aniline adsorbed on bare θ-TaN(0001), ending in Ta, intact molecule, surface coverage 1.12 nm^-2 by rev-vdW-DF2 (remark: the surface is metastable, as it has a lower form) -> shortest interfacial C-Ta bond, adsorbate C to substrate Ta 2.12 Å
SiMe3(NHSiMe3) adsorbed on bare Ta(110), intact molecule, surface coverage 0.81 nm^-2 by r2SCAN+rVV10 -> shortest interfacial C-Ta bond, adsorbate C to substrate Ta 2.77 Å, shortest interfacial N-Ta bond, adsorbate N to substrate Ta 2.39 Å, shortest interfacial H-Ta bond, adsorbate H to substrate Ta 2.27 Å, largest-magnitude change in Si-N bond length on adsorption (signed) 0.090 Å, largest-magnitude change in N-H bond length on adsorption (signed) 0.021 Å, largest-magnitude change in C-H bond length on adsorption (signed) 0.020 Å